DFT results

| Formula | Symmetry | System | Theory | Remark | Highest optical phonon frequency at Γ [cm⁻¹] |
|---|---|---|---|---|---|
| SrSnO3 | C2/m | - | PBEsol | without LO-TO splitting | 679 |
| Sb4Se3 | R-3m, #166 | under 2 GPa pressure | optPBE-vdW | without LO-TO splitting | 189 |
| AgSr2P | R-3m, #166 | - | PBEsol | without LO-TO splitting | 213 |
| IrLaScSr2 | P4/mmm, #123 | - | HISS | without LO-TO splitting | 163 |
| PtBa2Se | R-3m, #166 | - | PET-MAD-S 1.6+D3(BJ) (machine-learned potential) | without LO-TO splitting | 131 |
| Cd2InAl3O8 | R-3m | - | PET-OMat-S (machine-learned potential) | without LO-TO splitting | 682 |
| In2BiSbSe4 | P2/m | +1.6% biaxial strain in the (001) plane | PBEsol | without LO-TO splitting | 134 |
| Al3Sr2 | Fdd2, #43 | - | PET-OMAD-S (machine-learned potential) | without LO-TO splitting | 319 |
| BaSrPtGe | R3m | - | PBEsol | without LO-TO splitting | 191 |
| PtRh2ScB | P4/mmm, #123 | fixed ScRh2NiB cell | PBEsol | without LO-TO splitting | 918 |
| Cu2LiSi | Fm-3m, #225 | under 5 GPa pressure | PBEsol | without LO-TO splitting | 471 |
| Cu2PS4 | I-42m, #121 | +2.4% biaxial strain in (001), no Poisson relaxation | PBEsol | without LO-TO splitting | 494 |